DFT results

formula  symmetry  system  functional  result
SnSiO4  P-421m, No. 113  (100) surface plane, d_slab = 8.9 Å  DFT-PBEsol  mean distance to the nearest neighbour 1.802 Å; distance between the film's outermost nuclei 8.774 Å; shortest distance between two atoms 1.689 Å
BaHgO2  R-3m  (11-20) surface, 8.4 Å film  DFT-PBE  mean distance to the nearest neighbour 2.128 Å; distance between the film's outermost nuclei 5.945 Å; shortest distance between two atoms 1.969 Å
L11 CoPt  R-3m, No. 166  (11-20) surface plane, d_slab = 9.3 Å  DFT-PBEsol  mean distance to the nearest neighbour 2.516 Å; distance between the film's outermost nuclei 7.899 Å; shortest distance between two atoms 2.395 Å
GeSc2SeTe3  Imm2, No. 44  (010) surface plane, d_slab = 8.6 Å  DFT (LDA)  mean distance to the nearest neighbour 2.670 Å; distance between the film's outermost nuclei 6.123 Å; shortest distance between two atoms 2.535 Å
Hf5C2N3  I4/mmm, No. 139  (110) surface plane, d_slab = 4.5 Å  DFT-PBEsol  mean distance to the nearest neighbour 2.199 Å; distance between the film's outermost nuclei 2.409 Å; shortest distance between two atoms 2.159 Å
Pb2SnSe3  P-3m1, No. 164  (11-20) surface plane, d_slab = 10.7 Å  DFT-PBEsol  mean distance to the nearest neighbour 2.892 Å; distance between the film's outermost nuclei 8.426 Å; shortest distance between two atoms 2.793 Å
TaW  P2/m, No. 10  (100) surface plane, d_slab = 6.6 Å  DFT-PBE  mean distance to the nearest neighbour 2.666 Å; distance between the film's outermost nuclei 5.256 Å; shortest distance between two atoms 2.561 Å
RuIr  P-6m2, No. 187  (11-20) surface plane, d_slab = 9.6 Å  DFT-PBE  mean distance to the nearest neighbour 2.609 Å; distance between the film's outermost nuclei 7.940 Å; shortest distance between two atoms 2.586 Å
PtCu  -  (11-20) slab, approximately 10 Å thick, {110} in cubic notation, with cobalt replacing the outermost copper  DFT-PBE  mean distance to the nearest neighbour 2.591 Å; height between the outermost atoms 8.059 Å; distance from a replaced site to the nearest atom of the rest of the film 2.528 Å
Re3S4Cl  P-1  sheet, 2 layers  PBE+D3(BJ)  mean distance to the nearest neighbour 2.377 Å; height between the outermost atoms 15.88 Å; mean spacing of the layers 7.984 Å
CuAl2-type Zr2Ni  -  (101) surface plane, d_slab = 10.2 Å  DFT-PBE  mean distance to the nearest neighbour 2.641 Å; distance between the film's outermost nuclei 8.664 Å; shortest distance between two atoms 2.544 Å
TaNb2C3  P-3m1  (10-10) surface, 11.0 Å film  DFT-PBE  mean distance to the nearest neighbour 2.127 Å; distance between the film's outermost nuclei 9.747 Å; shortest distance between two atoms 2.037 Å
hexagonal GeO2  -  (0001) surface plane, d_slab = 9.5 Å  DFT-PBEsol  mean distance to the nearest neighbour 1.760 Å; distance between the film's outermost nuclei 7.151 Å; shortest distance between two atoms 1.752 Å
TiVSi4  Amm2, No. 38  (010) surface plane, d_slab = 5.2 Å  DFT-PBEsol  mean distance to the nearest neighbour 2.465 Å; distance between the film's outermost nuclei 3.805 Å; shortest distance between two atoms 2.391 Å
AuCuSn2  Pnnm  (001) surface, 8.7 Å film  DFT-PBE  mean distance to the nearest neighbour 2.710 Å; distance between the film's outermost nuclei 6.661 Å; shortest distance between two atoms 2.665 Å
C54 TiGe2  -  (100) surface plane, d_slab = 6.2 Å  DFT-PBEsol  mean distance to the nearest neighbour 2.542 Å; distance between the film's outermost nuclei 5.047 Å; shortest distance between two atoms 2.506 Å
NiHg2CdPb2  R-3m, No. 166  (11-20) surface plane, d_slab = 4.6 Å  DFT-PBEsol  mean distance to the nearest neighbour 2.640 Å; distance between the film's outermost nuclei 2.953 Å; shortest distance between two atoms 2.558 Å
rock-salt CaO  Fm-3m, No. 225  (110) surface plane, d_slab = 10.2 Å  DFT-PBE  mean distance to the nearest neighbour 2.290 Å; distance between the film's outermost nuclei 8.314 Å; shortest distance between two atoms 2.260 Å
beta-Sn3N4  -  (0001) surface plane, d_slab = 8.6 Å  DFT-PBEsol  mean distance to the nearest neighbour 2.011 Å; distance between the film's outermost nuclei 7.634 Å; shortest distance between two atoms 1.955 Å
Sb4S3Te3  Cm, No. 8  2D sheet, number of layers: 3  PBE+D3(BJ)  mean distance to the nearest neighbour 2.805 Å; height between the outermost atoms 26.57 Å; mean spacing of the layers 9.667 Å
GeNiSi  F-43m, No. 216  (110) surface plane, d_slab = 9.9 Å  DFT-PBE  mean distance to the nearest neighbour 2.381 Å; distance between the film's outermost nuclei 8.233 Å; shortest distance between two atoms 2.293 Å
MoP4  C2/c, No. 15  (001) surface plane, d_slab = 5.4 Å  DFT-PBEsol  mean distance to the nearest neighbour 2.213 Å; distance between the film's outermost nuclei 3.685 Å; shortest distance between two atoms 2.180 Å
WMo5  C2/m, No. 12  (100) surface plane, d_slab = 3.8 Å  DFT (r2SCAN)  mean distance to the nearest neighbour 2.450 Å; distance between the film's outermost nuclei 2.237 Å; shortest distance between two atoms 2.333 Å
Co2ZrSi2  I4/mmm, No. 139  (100) surface plane, d_slab = 3.7 Å  DFT-PBEsol  mean distance to the nearest neighbour 2.302 Å; distance between the film's outermost nuclei 2.437 Å; shortest distance between two atoms 2.204 Å